crystal & symmetry & case & functional & minimum optical phonon frequency ω_min at the Γ point (imaginary modes negative) [cm⁻¹] \\
\hline
rhombohedral Al4PAs2Sb & R3m, No. 160 & -0.5% axial strain in the [0001] direction & DFT-PBEsol & 46.59 \\